First-principles data

Q: What does GFN1-xTB (tight binding) give for a free-standing 2D crystal of WMoS₄ (uniaxial ε = +1.6% along the shortest lattice translation) (remark: without LO-TO splitting)?
A: The maximum zone-center phonon frequency (no LO-TO splitting) is 429 cm-1.

Task: estimate the PET-OMAD-S (machine-learned potential) result for monoclinic InGaP₂ in Cm, No. 8 (at 1.5 GPa).
Answer: atomic volume 22 A^3/atom

Task: estimate the GGA-PBEsol result for Sc3Al2GaN6 in R3.
Answer: atomic volume 12 A^3/atom

Q: What does CHGNet 0.3.0 (machine-learned potential) give for tetragonal Li₃Ti₈O₁₆ in P4̄m2, No. 115?
A: The atomic volume is 11 A^3/atom.

Task: estimate the GGA-PBEsol result for orthorhombic Cd₅S₄Se in Imm2, No. 44 (+2.4% strain along [001], no Poisson relaxation).
Answer: orientationally averaged effective hole mass (harmonic average) 0.255 m_0, strain energy 2.664 meV per atom and σ_uniaxial (tensile > 0) 1.686 GPa

Task: estimate the GGA-PBEsol result for tetragonal SrGdCuO₄ in I4mm, No. 107.
Answer: formation energy -2.3 eV per atom

Q: What does GGA-PBE give for tetragonal In₂AlSbAs₂ in I4̄m2, No. 119 (biaxially strained by -3% in the (001) plane)?
A: The a-axis lattice constant is 4.241 angstrom, the lattice constant c is 19.08 angstrom, the density is 5.112 g/cm³, the average distance from each atom to its closest neighbor is 2.609 angstrom, the shortest As–neighbor distance in the first coordination shell is 2.513 angstrom and the longest As–X distance (X = first-shell neighbor) is 2.663 angstrom.

Q: What does r2SCAN+rVV10 give for hexagonal Ni₂Ge in P6₃/mmc, No. 194 (at 4.5 GPa)?
A: The electronic DOS in a window of about ±0.2 eV centered on the Fermi energy is 0.571 states/eV per atom.

Task: estimate the HSE06@PBE result for a free-standing 2D crystal of As₄P₃Br₃ (uniaxial ε = +2.4% along the shortest lattice translation).
Answer: calculated direct band gap 1.397 eV

Task: estimate the PBE+D3(BJ) result for hexagonal Al₂SeS in P6̄m2, No. 187.
Answer: calculated Eg 1.3 eV

Task: estimate the LDA result for trigonal TaMoS₂Se₂ in P3m1, No. 156 (under biaxial strain of -2.25% in the (0001) plane, other dimensions fixed).
Answer: electronic DOS in a window of about ±0.2 eV centered on the Fermi energy 0.440 states/eV per atom

Q: What does GGA-PBEsol give for hexagonal WP in P6̄m2, No. 187?
A: The electronic DOS in a window of about ±0.2 eV centered on the Fermi energy is 0.379 states/eV per atom and the average vF is 6.864 10⁵ m/s.

Task: estimate the GGA-PBEsol result for trigonal InGa₅As₆ in P3m1, No. 156.
Answer: a-axis lattice constant 4.036 angstrom, lattice constant c 20.04 angstrom, density 5.361 g/cm³, average distance from each atom to its closest neighbor 2.469 angstrom, shortest As–neighbor distance in the first coordination shell 2.448 angstrom and longest As–X distance (X = first-shell neighbor) 2.627 angstrom

Q: What does GGA-PBEsol give for tetragonal Al₂MnAg in P4/mmm, No. 123 (lattice fixed to that of Al₂MnCu)?
A: The electronic DOS in a window of about ±0.2 eV centered on the Fermi energy is 0.527 states/eV per atom, the average vF is 3.369 10⁵ m/s, the spin polarization near the Fermi level is -61.47 % and the maximum atom-resolved spin moment is 1.428 μB.

Measurements on SrO (NaCl type, Fm-3m) find a formation enthalpy of -592 kJ/mol, or -3.068 eV/atom (298 K).
Task: estimate the GGA-PBEsol result for hexagonal SrO in P6₃/mmc, No. 194 (remark: doubtful).
Answer: formation energy -2.7 eV per atom

Q: What does GGA-PBEsol give for orthorhombic InF₃ in Pnma, No. 62 (lattice fixed to that of BiF₃)?
A: The average distance from each atom to its closest neighbor is 2.126 angstrom and the mean In-site bond distance (CN = 9) is 2.518 angstrom.